LaCr(PO4)2 (P-3), calculated at 300 K by r2SCAN+U -> lattice thermal conductivity κL 2.6 W/m·K, lattice thermal conductivity κ_pure of isotopically pure material 2.6 W/m·K, phonon thermal conductivity κph in grains of size 100 nm 2.3 W/m·K, thermal diffusivity α (lattice only) 1.1 mm²/s, volumetric heat capacity at constant volume 2.28 MJ/(m³ K), heat-capacity-weighted phonon–phonon linewidth in per cent of frequency 4.3